{"compound": "disordered RuO2 layer on Ru(0001), with 3.8 OH per nm² (a model of ruthenium's native oxide)", "system": "reaction [C4H10O3P]H* + Ru(EtCp)2 → [C4H10O3P]Ru(EtCp)* + EtCpH (Ru(EtCp)2 = bis(ethylcyclopentadienyl)ruthenium) at a full inhibitor layer of butylphosphonic acid (bound by BuPO3H2 + OH* → PC4H10O3* + H2O; 3.8 per nm²), 1.57 nm² cell, gas at 10 Pa", "method": "transition-state theory on rev-vdW-DF2//r²SCAN+rVV10", "remark": "not checked against measurements; a spectator ligand has slipped on or left its metal; from a constrained structure, not a true saddle; its electronic state is in doubt; one patch of a glass that a learned potential made; with estimated vibrations", "activation energy of the reaction from the adsorbed state, from the local Arrhenius slope at 250 °C [eV]": 2.95, "log10 of the rate constant from the adsorbed state in s⁻¹ at 250 °C": -14.8, "log10 of the reverse rate constant in s⁻¹ at 250 °C": 9.6, "base-10 logarithm of the reactive sticking coefficient, 250 °C": -27.0}
{"compound": "Si(100)-(2×1), with one H on each dimer atom, carrying the product of Si-H* + Ru(cymene)(chd) → Si-Ru(cymene)(chd·H)*", "system": "reaction Ru(cymene)(chd·H)* + H2 → RuH(cymene)* + chd·H2, lateral cell area 1.18 nm², under 10 Pa of gas", "method": "transition-state theory on r²SCAN+rVV10", "remark": "not checked against measurements; a lower path may exist; the precursor's own reaction is doubtful; the saddle may be that of another motion", "lg(r_net / s⁻¹) per site, competing pathways excluded, T = 150 °C": -7.0, "lg(r_net / s⁻¹) per site, competing pathways excluded, T = 250 °C": -4.7, "lg(r_net / s⁻¹) per site, competing pathways excluded, T = 350 °C": -3.1, "lg(r_net / s⁻¹) per site, competing pathways excluded, T = 450 °C": -1.9}
{"compound": "bare (110) face of tungsten", "system": "reaction C7H18NSi* → CH2* + C6H16NSi* at a full inhibitor layer of (diethylamino)trimethylsilane (bound by SiMe3(NEt2) → SiC7H18N* + ½ H2; 2.0 per nm²), A = 1.48 nm² per cell", "method": "r²SCAN+rVV10", "partial charge of the reacting W atom at the transition state from Bader analysis [e]": 0.24, "partial charge of the reacting Si atom at the transition state from Bader analysis [e]": 2.63, "partial charge of the reacting C atom at the transition state from Bader analysis [e]": -1.18, "partial charge of the reacting N atom at the transition state from Bader analysis [e]": -1.44}
{"compound": "bare (110) face of molybdenum", "system": "reaction MoO2Cl2 → MoO2Cl2* (between the inhibitors) at a full inhibitor layer of hexanethiol (bound by HexSH → C6H13S* + ½ H2; 5.9 per nm²), less one molecule per cell,, lateral cell area 1.54 nm², under 10 Pa of gas", "method": "transition-state theory on r²SCAN+rVV10", "remark": "not checked against measurements; from a constrained structure, not a true saddle; the adsorbed precursor is ionized, so this holds only at about one per cell; the inhibitors move aside, over an unknown barrier; the reference layer relaxed to a lower form; the top may be a constrained point on the way into the layer; with estimated vibrations", "lg(A/s⁻¹) for the forward reaction of the adsorbed reactant, T = 400 °C": 12.2, "log10 of the rate constant from the adsorbed state in s⁻¹ at 400 °C": 6.5}